{"compound": "amorphous In-Zn oxide (In:Zn = 1:1)", "system": "O atom (bonded to 2 In and 1 Zn; 3.48 Å from the defect) at an O vacancy (charge 0; the missing O was bonded to 1 In and 3 Zn; nearest metals In at 1.5 Å, Zn at 1.9 Å, Zn at 2.2 Å, Zn at 2.9 Å and Zn at 3.3 Å)", "method": "HSE06 on r2SCAN geometries", "remark": "such values missed their lab check; a learned potential made the glass", "¹⁷O quadrupole coupling C_Q (eQV_zz/h) [MHz]": 5.39}
{"compound": "non-crystalline Ga-Zn oxide of metal composition Ga:Zn = 1:5", "system": "O atom (bonded to 4 Zn; 2.59 Å from the defect) at interstitial H (charge -1; as H on metal; nearest metals Zn at 1.8 Å, Zn at 1.8 Å, Zn at 2.6 Å, Zn at 2.8 Å and Zn at 2.8 Å)", "method": "HSE06 on r2SCAN geometries", "remark": "such values missed their lab check; a learned potential made the glass; usually not the lowest form at this charge", "¹⁷O quadrupole coupling C_Q (eQV_zz/h) [MHz]": -1.92}
{"compound": "amorphous In-Ga-Zn oxide (In:Ga:Zn = 1:4:1)", "system": "O atom (bonded to 2 Ga and 1 Zn at 1.81 to 2.09 Å), defect-free, quenched sample 5", "method": "LAK on r2SCAN geometries", "remark": "such values missed their lab check; a learned potential made the glass", "¹⁷O quadrupole coupling C_Q (eQV_zz/h) [MHz]": 4.23}
{"compound": "In-Ga-Zn oxide (amorphous, 10:1:1 metal atomic ratio)", "system": "O atom (bonded to 4 In; 2.77 Å from the defect) at an O vacancy holding two H (charge 0; as two H on metals; the missing O was bonded to 2 In and 1 Ga; nearest metals In at 1.8 Å, In at 2.1 Å, Ga at 2.9 Å, In at 3.2 Å and In at 3.5 Å)", "method": "LAK on r2SCAN geometries", "remark": "such values missed their lab check; a learned potential made the glass", "¹⁷O quadrupole coupling C_Q (eQV_zz/h) [MHz]": -2.36}
{"compound": "amorphous In-Ga-Zn oxide (In:Ga:Zn = 3:1:1)", "system": "O atom (bonded to 2 In and 2 Zn; 3.68 Å from the defect) at interstitial H (charge +1; as a hydroxyl; nearest metals Zn at 2.3 Å, In at 2.6 Å, In at 2.6 Å, In at 2.6 Å and In at 3.0 Å)", "method": "LAK on r2SCAN geometries", "remark": "such values missed their lab check; a learned potential made the glass; the structure isn't a minimum in HSE06; includes a lasting rearrangement of the glass", "¹⁷O quadrupole coupling C_Q (eQV_zz/h) [MHz]": 2.11}
{"compound": "In-Ga-Zn oxide (amorphous, 2:1:2 metal atomic ratio)", "system": "O atom (bonded to 1 In and 2 Zn; 3.06 Å from the defect) at an O vacancy (charge +2; the missing O was bonded to 2 In and 1 Zn; nearest metals In at 2.3 Å, Zn at 2.6 Å, Zn at 2.8 Å, In at 2.9 Å and Zn at 3.2 Å)", "method": "HSE06 on r2SCAN geometries", "remark": "such values missed their lab check; a learned potential made the glass", "¹⁷O quadrupole coupling C_Q (eQV_zz/h) [MHz]": 5.45}
{"compound": "non-crystalline Ga-Zn oxide of metal composition Ga:Zn = 2:1", "system": "O atom (bonded to 1 Ga and 2 Zn; 2.53 Å from the defect) at an O vacancy (charge 0; the missing O was bonded to 2 Ga and 1 Zn; nearest metals Ga at 1.4 Å, Ga at 1.7 Å, Zn at 2.3 Å, Ga at 3.1 Å and Ga at 3.1 Å)", "method": "HSE06 on r2SCAN geometries", "remark": "such values missed their lab check; a learned potential made the glass", "¹⁷O quadrupole coupling C_Q (eQV_zz/h) [MHz]": 3.97}
{"compound": "non-crystalline In-Ga oxide of metal composition In:Ga = 1:5", "system": "O atom (bonded to 4 Ga; 2.93 Å from the defect) at interstitial H (charge -1; as H on metal; nearest metals Ga at 1.5 Å, In at 2.2 Å, Ga at 2.7 Å, Ga at 3.1 Å and Ga at 3.2 Å)", "method": "HSE06 on r2SCAN geometries", "remark": "such values missed their lab check; a learned potential made the glass; usually not the lowest form at this charge", "¹⁷O quadrupole coupling C_Q (eQV_zz/h) [MHz]": -2.37}
{"compound": "non-crystalline In-Ga oxide of metal composition In:Ga = 1:1", "system": "O atom (bonded to 1 In and 2 Ga; 2.69 Å from the defect) at an O vacancy holding one H (charge -1; as H on metal; the missing O was bonded to 1 In and 2 Ga; nearest metals Ga at 1.7 Å, In at 2.0 Å, Ga at 3.0 Å, Ga at 3.5 Å and Ga at 3.5 Å)", "method": "r²SCAN", "remark": "such values missed their lab check; a learned potential made the glass; it may ionize in a larger cell; metals trap two of the electrons, and in HSE06 such forms are almost never as stable as charge +1; includes a lasting rearrangement of the glass", "¹⁷O quadrupole coupling C_Q (eQV_zz/h) [MHz]": 5.28, "quadrupolar asymmetry parameter ηQ": 0.50}
{"compound": "non-crystalline In-Zn oxide of metal composition In:Zn = 1:3", "system": "O atom (bonded to 2 In and 2 Zn; to 3 In and 1 Zn without the defect; 3.28 Å from the defect) at an O vacancy (charge 0; the missing O was bonded to 1 In and 3 Zn; nearest metals Zn at 1.6 Å, Zn at 1.8 Å, Zn at 1.8 Å, In at 2.6 Å and Zn at 3.1 Å)", "method": "LAK on r2SCAN geometries", "remark": "such values missed their lab check; a learned potential made the glass; the sign means little, as η is near 1", "¹⁷O quadrupole coupling C_Q (eQV_zz/h) [MHz]": -2.58}
{"compound": "In-Ga-Zn oxide (amorphous, 1:1:2 metal atomic ratio)", "system": "O atom (bonded to 2 Ga and 1 Zn; 3.43 Å from the defect) at an O vacancy (charge +2; the missing O was bonded to 2 Ga and 1 Zn; nearest metals Zn at 2.6 Å, Ga at 2.9 Å, Ga at 3.0 Å, Zn at 3.1 Å and Zn at 3.2 Å)", "method": "r²SCAN", "remark": "such values missed their lab check; a learned potential made the glass; includes a lasting rearrangement of the glass", "¹⁷O quadrupole coupling C_Q (eQV_zz/h) [MHz]": 6.31, "quadrupolar asymmetry parameter ηQ": 0.73}
{"compound": "non-crystalline In-Ga oxide of metal composition In:Ga = 2:1", "system": "O atom (neighbours Ga at 1.98 Å (which has 4 O), Ga at 2.16 Å (6 O), In at 2.19 Å (6 O), In at 2.24 Å (5 O); 2.29 Å from the defect) at an O vacancy holding one H (charge +1; as H on metal; the missing O was bonded to 1 In and 2 Ga; nearest metals Ga at 1.8 Å, Ga at 2.0 Å, In at 2.6 Å, In at 3.3 Å and In at 3.3 Å)", "method": "HSE06 on r2SCAN geometries", "remark": "such values missed their lab check; a learned potential made the glass", "¹⁷O quadrupole coupling C_Q (eQV_zz/h) [MHz]": 1.54, "quadrupolar asymmetry parameter ηQ": 0.62}
{"compound": "amorphous In-Ga-Zn oxide (In:Ga:Zn = 5:1:3)", "system": "O atom (bonded to 2 In, 1 Ga and 1 Zn; to 1 In, 1 Ga and 2 Zn without the defect; 1.74 Å from the defect) at an O vacancy holding one H (charge +1; as H on metal; the missing O was bonded to 2 In and 2 Zn; nearest metals In at 1.9 Å, Zn at 2.0 Å, Zn at 2.4 Å, In at 2.6 Å and Ga at 3.5 Å)", "method": "LAK on r2SCAN geometries", "remark": "such values missed their lab check; a learned potential made the glass; the sign means little, as η is near 1", "¹⁷O quadrupole coupling C_Q (eQV_zz/h) [MHz]": 2.30}
{"compound": "In-Ga-Zn oxide (amorphous, 1:2:1 metal atomic ratio)", "system": "O atom (bonded to 1 In and 2 Ga; 3.87 Å from the defect) at interstitial H (charge -1; as a hydroxyl; nearest metals Ga at 2.2 Å, Zn at 2.4 Å, Zn at 2.5 Å, Ga at 2.5 Å and Zn at 2.6 Å)", "method": "r²SCAN", "remark": "such values missed their lab check; a learned potential made the glass; metals trap two of the electrons, and in HSE06 such forms are almost never as stable as charge +1; includes a lasting rearrangement of the glass", "¹⁷O quadrupole coupling C_Q (eQV_zz/h) [MHz]": 5.16, "quadrupolar asymmetry parameter ηQ": 0.68}
{"compound": "In-Ga-Zn oxide (amorphous, 2:3:1 metal atomic ratio)", "system": "O atom (bonded to 2 Ga and 1 Zn; to 1 In, 2 Ga and 1 Zn without the defect; 2.80 Å from the defect) at interstitial H (charge +1; as a hydroxyl; nearest metals Ga at 2.5 Å, Ga at 2.6 Å, Ga at 2.6 Å, Zn at 2.7 Å and In at 2.8 Å)", "method": "HSE06 on r2SCAN geometries", "remark": "such values missed their lab check; a learned potential made the glass; the sign means little, as η is near 1", "¹⁷O quadrupole coupling C_Q (eQV_zz/h) [MHz]": -3.82}
{"compound": "amorphous In-Ga-Zn oxide (In:Ga:Zn = 3:2:1)", "system": "O atom (bonded to 2 Ga and 1 Zn; to 1 In, 2 Ga and 1 Zn without the defect; 1.67 Å from the defect) at an O vacancy holding two H (charge +2; as one H on metal and a hydroxyl; the missing O was bonded to 2 In, 1 Ga and 1 Zn; nearest metals Zn at 1.8 Å, Ga at 1.9 Å, In at 2.8 Å, In at 2.8 Å and In at 3.2 Å)", "method": "LAK on r2SCAN geometries", "remark": "such values missed their lab check; a learned potential made the glass", "¹⁷O quadrupole coupling C_Q (eQV_zz/h) [MHz]": -3.84}
{"compound": "non-crystalline Ga-Zn oxide of metal composition Ga:Zn = 1:1", "system": "O atom (bonded to 2 Ga and 2 Zn at 1.84 to 2.06 Å), melt-quench model no. 8, without defects", "method": "r2SCAN with semicore states", "remark": "such values missed their lab check; a learned potential made the glass", "¹⁷O quadrupole coupling C_Q (eQV_zz/h) [MHz]": -3.09}
{"compound": "amorphous In-Zn oxide (In:Zn = 2:1)", "system": "O atom (bonded to 3 In; 3.35 Å from the defect) at an O vacancy holding two H (charge 0; as two H on metals; the missing O was bonded to 4 In; nearest metals In at 1.7 Å, In at 2.4 Å, In at 2.4 Å, In at 2.8 Å and Zn at 3.7 Å)", "method": "LAK on r2SCAN geometries", "remark": "such values missed their lab check; a learned potential made the glass; includes a lasting rearrangement of the glass", "¹⁷O quadrupole coupling C_Q (eQV_zz/h) [MHz]": 5.64}
{"compound": "non-crystalline In-Ga oxide of metal composition In:Ga = 3:1", "system": "O atom (bonded to 3 In and 1 Ga; 2.95 Å from the defect) at an O vacancy (charge +2; the missing O was bonded to 2 In and 2 Ga; nearest metals Ga at 2.3 Å, In at 2.3 Å, Ga at 2.4 Å, In at 2.6 Å and Ga at 3.4 Å)", "method": "r²SCAN", "remark": "such values missed their lab check; a learned potential made the glass; includes a lasting rearrangement of the glass", "¹⁷O quadrupole coupling C_Q (eQV_zz/h) [MHz]": 3.27, "quadrupolar asymmetry parameter ηQ": 0.48}
{"compound": "In-Ga-Zn oxide (amorphous, 4:2:3 metal atomic ratio)", "system": "O atom (bonded to 1 In, 1 Ga and 1 Zn; 3.29 Å from the defect) at an O vacancy (charge 0; the missing O was bonded to 2 In and 1 Zn; nearest metals In at 1.8 Å, Zn at 2.0 Å, In at 2.1 Å, In at 3.5 Å and Ga at 3.5 Å)", "method": "r²SCAN", "remark": "such values missed their lab check; a learned potential made the glass; the sign means little, as η is near 1", "¹⁷O quadrupole coupling C_Q (eQV_zz/h) [MHz]": 4.23, "quadrupolar asymmetry parameter ηQ": 0.90}
{"compound": "non-crystalline In-Zn oxide of metal composition In:Zn = 5:1", "system": "O atom (bonded to 4 In; 3.60 Å from the defect) at an O vacancy (charge +2; the missing O was bonded to 2 In and 1 Zn; nearest metals Zn at 2.3 Å, In at 2.5 Å, In at 2.9 Å, Zn at 3.2 Å and In at 3.2 Å)", "method": "HSE06 on r2SCAN geometries", "remark": "such values missed their lab check; a learned potential made the glass", "¹⁷O quadrupole coupling C_Q (eQV_zz/h) [MHz]": 3.63}
{"compound": "non-crystalline In-Zn oxide of metal composition In:Zn = 1:5", "system": "O atom (bonded to 1 In and 3 Zn; 3.59 Å from the defect) at an O vacancy holding one H (charge +1; as H on metal; the missing O was bonded to 4 Zn; nearest metals Zn at 1.9 Å, Zn at 2.0 Å, Zn at 2.1 Å, Zn at 3.1 Å and Zn at 3.1 Å)", "method": "LAK on r2SCAN geometries", "remark": "such values missed their lab check; a learned potential made the glass; the sign means little, as η is near 1", "¹⁷O quadrupole coupling C_Q (eQV_zz/h) [MHz]": -1.84}
{"compound": "non-crystalline In-Zn oxide of metal composition In:Zn = 1:2", "system": "O atom (bonded to 1 In and 3 Zn; 3.69 Å from the defect) at interstitial H (charge +1; as a hydroxyl; nearest metals Zn at 2.2 Å, Zn at 2.5 Å, In at 2.6 Å, In at 2.6 Å and In at 2.8 Å)", "method": "LAK on r2SCAN geometries", "remark": "such values missed their lab check; a learned potential made the glass", "¹⁷O quadrupole coupling C_Q (eQV_zz/h) [MHz]": 2.09}
{"compound": "In-Ga-Zn oxide (amorphous, 4:1:1 metal atomic ratio)", "system": "O atom (bonded to 1 In, 1 Ga and 1 Zn at 1.85 to 2.17 Å), melt-quench model no. 5, without defects", "method": "r2SCAN with semicore states", "remark": "such values missed their lab check; a learned potential made the glass; the sign means little, as η is near 1", "¹⁷O quadrupole coupling C_Q (eQV_zz/h) [MHz]": 4.04}
{"compound": "non-crystalline Ga-Zn oxide of metal composition Ga:Zn = 5:1", "system": "O atom (bonded to 2 Ga and 1 Zn; 2.94 Å from the defect) at interstitial H (charge -1; as H on metal; nearest metals Ga at 1.5 Å, Zn at 2.0 Å, Ga at 3.0 Å, Ga at 3.3 Å and Ga at 3.3 Å)", "method": "HSE06 on r2SCAN geometries", "remark": "such values missed their lab check; a learned potential made the glass; usually not the lowest form at this charge; includes a lasting rearrangement of the glass", "¹⁷O quadrupole coupling C_Q (eQV_zz/h) [MHz]": 5.59}
{"compound": "amorphous Ga-Zn oxide (Ga:Zn = 1:2)", "system": "O atom (bonded to 1 Ga and 2 Zn; 2.94 Å from the defect) at an O vacancy holding one H (charge +1; as H on metal; the missing O was bonded to 1 Ga and 3 Zn; nearest metals Ga at 1.7 Å, Zn at 2.2 Å, Zn at 2.3 Å, Zn at 2.6 Å and Zn at 3.4 Å)", "method": "HSE06 on r2SCAN geometries", "remark": "such values missed their lab check; a learned potential made the glass", "¹⁷O quadrupole coupling C_Q (eQV_zz/h) [MHz]": 4.76}
{"compound": "In-Ga-Zn oxide (amorphous, 1:3:2 metal atomic ratio)", "system": "O atom (bonded to 1 In, 1 Ga and 2 Zn; 2.51 Å from the defect) at an O vacancy (charge +2; the missing O was bonded to 2 Ga and 1 Zn; nearest metals Ga at 1.9 Å, Zn at 2.1 Å, Ga at 2.6 Å, Ga at 3.2 Å and Zn at 3.3 Å)", "method": "r²SCAN", "remark": "such values missed their lab check; a learned potential made the glass", "¹⁷O quadrupole coupling C_Q (eQV_zz/h) [MHz]": -2.21, "quadrupolar asymmetry parameter ηQ": 0.41}
{"compound": "amorphous In-Ga-Zn oxide (In:Ga:Zn = 5:1:6)", "system": "O atom (bonded to 2 In and 2 Zn; 2.83 Å from the defect) at an O vacancy with one H 3.3 Å away (charge -1; as H on metal; the missing O was bonded to 2 In and 2 Zn; the metals nearest to the vacant site are In at 1.6 Å, Zn at 1.8 Å, Zn at 2.0 Å, Zn at 2.3 Å and Zn at 3.6 Å)", "method": "HSE06 on r2SCAN geometries", "remark": "such values missed their lab check; a learned potential made the glass; it may ionize in a larger cell; metals trap two of the electrons, and in HSE06 such forms are almost never as stable as charge +1", "¹⁷O quadrupole coupling C_Q (eQV_zz/h) [MHz]": -2.95}
{"compound": "In-Ga-Zn oxide (amorphous, 1:3:6 metal atomic ratio)", "system": "O atom (bonded to 2 Ga and 1 Zn; 3.81 Å from the defect) at an O vacancy (charge +2; the missing O was bonded to 4 Zn; nearest metals Zn at 2.4 Å, Zn at 2.8 Å, Zn at 3.0 Å, Zn at 3.1 Å and Ga at 3.6 Å)", "method": "r²SCAN", "remark": "such values missed their lab check; a learned potential made the glass; includes a lasting rearrangement of the glass", "¹⁷O quadrupole coupling C_Q (eQV_zz/h) [MHz]": 5.15, "quadrupolar asymmetry parameter ηQ": 0.23}
{"compound": "In-Ga-Zn oxide (amorphous, 1:1:4 metal atomic ratio)", "system": "O atom (bonded to 2 In and 2 Zn; 4.00 Å from the defect) at an O vacancy holding one H (charge -1; as H on metal; the missing O was bonded to 1 Ga and 2 Zn; nearest metals Ga at 1.6 Å, Zn at 1.7 Å, Zn at 2.3 Å, Zn at 3.1 Å and Zn at 3.2 Å)", "method": "LAK on r2SCAN geometries", "remark": "such values missed their lab check; a learned potential made the glass; metals trap two of the electrons, and in HSE06 such forms are almost never as stable as charge +1", "¹⁷O quadrupole coupling C_Q (eQV_zz/h) [MHz]": 3.38}
{"compound": "amorphous In-Ga-Zn oxide (In:Ga:Zn = 2:1:3)", "system": "O atom (bonded to 1 In and 2 Ga; 3.99 Å from the defect) at an O vacancy holding one H (charge -1; as H on metal; the missing O was bonded to 1 In and 3 Zn; nearest metals In at 1.6 Å, Zn at 2.0 Å, Zn at 2.0 Å, Zn at 2.2 Å and Zn at 3.1 Å)", "method": "HSE06 on r2SCAN geometries", "remark": "such values missed their lab check; a learned potential made the glass; it may ionize in a larger cell; metals trap two of the electrons, and in HSE06 such forms are almost never as stable as charge +1", "¹⁷O quadrupole coupling C_Q (eQV_zz/h) [MHz]": 4.98}
{"compound": "a-Ga₂O₃", "system": "O atom (bonded to 3 Ga; 3.75 Å from the defect) at an O vacancy (charge +2; the missing O was bonded to 3 Ga; nearest metals Ga at 1.9 Å, Ga at 2.1 Å, Ga at 2.4 Å, Ga at 3.5 Å and Ga at 3.5 Å)", "method": "r²SCAN", "remark": "such values missed their lab check; a learned potential made the glass", "¹⁷O quadrupole coupling C_Q (eQV_zz/h) [MHz]": 5.39, "quadrupolar asymmetry parameter ηQ": 0.32}